Q: What does PBEsol give for trigonal Hg$_{3}$Cd$_{5}$S$_{5}$Se$_{3}$ [P3m1]?
A: The formation energy per atom is -0.5 eV per atom.